DFT (r2SCAN) run on Fe3CoAl4 (P4/mmm) finished: magnetic moment = 0.0 μB per atom
r2SCAN+rVV10 run on Cs2GeSb2 (No. 15) finished: magnetic moment = 0.0 μB per atom
DFT (r2SCAN) run on Sn5As6 (No. 164) finished: magnetic moment = 0.0 μB per atom
DFT (r2SCAN) run on Au3CuPd (No. 12) finished: magnetic moment = 0.0 μB per atom
DFT (r2SCAN) run on Lu2O4 (No. 12) finished: magnetic moment = 0.0 μB per atom
DFT (r2SCAN) run on Ta2LuC3 (No. 12) finished: magnetic moment = 0.0 μB per atom
DFT (r2SCAN) run on MgCaRb2H6 (No. 123) finished: magnetic moment = 0.0 μB per atom
DFT (r2SCAN) run on NdIr2 (Fd-3m) (remark: 4f moments left out) finished: magnetic moment = 0.0 μB per atom; vs experimental value: saturation moment per atom = 0.49 μB (cubic Laves)
r2SCAN+U+rVV10 run on MnSeO4 (manganese selenate) (No. 148) finished: magnetic moment = 0.0 μB per atom
DFT (r2SCAN) run on Zn2Ir2OsNi15 (No. 166) finished: magnetic moment = 0.6 μB per atom
DFT (r2SCAN) run on Ta8N13 (No. 25) finished: magnetic moment = 0.0 μB per atom
r2SCAN+rVV10 run on K2S2 (potassium disulfide) (No. 189) finished: magnetic moment = 0.0 μB per atom
DFT (r2SCAN) run on Cu3Ni (No. 221) finished: magnetic moment = 0.0 μB per atom
DFT (r2SCAN) run on Ru3Li (No. 164) finished: magnetic moment = 0.0 μB per atom
r2SCAN+rVV10 run on Al5Si4C4N5 (No. 36) finished: magnetic moment = 0.0 μB per atom
DFT (r2SCAN) run on Bi15Co13Zr15 (No. 119) finished: magnetic moment = 0.0 μB per atom